DFT results

Formula, System, Method, Remark, Log10 of the uptake rate on TiN(100) over that on Si3N4 (250 °C), Log10 of the uptake rate on TiN(100) over that on Si3N4 (350 °C)
uncovered TiN(100) vs. amorphous Si3N4 functionalized with NH2 at 4.3/nm² and NH at 4.3/nm², "initial uptake of (1-ethyl-1,4-cyclohexadiene)(ethylbenzene)ruthenium after the inhibitor acetylacetone (enol) (100 Pa; a full layer wherever it stays), precursor pressure of 10 Pa", transition-state theory on r2SCAN+rVV10 (no better than guessing on published processes), "this method missed its lab check on sticking probabilities; first steps on ideal surfaces, not a film's selectivity; one patch of a glass that a learned potential made; the slab has a lower form; this approach missed its lab check on selectivity; uptake on Si3N4 is rough; uptake on TiN(100) may be too low", -34.3, -29.2